DFT results

Task: estimate the DD-PBE0 result for H interstitial in amorphous In-Ge-O (In:Ge = 5:1) (remark: a learned potential made the glass; not checked against measurements; some of its traps are shallow in r2SCAN, and may ionise in a larger cell).
Answer: standard deviation across sites of the energy of a hydroxyl next to two trapped electrons relative to the hydride in charge state -1 0.43 eV

Q: What does DFT-HSE06 give for H interstitial in amorphous In-W-O (In:W = 5:1) (remark: a learned potential made the glass; not checked against measurements)?
A: The standard deviation across sites of the energy of a hydroxyl next to two trapped electrons relative to the hydride in charge state -1 is 0.45 eV.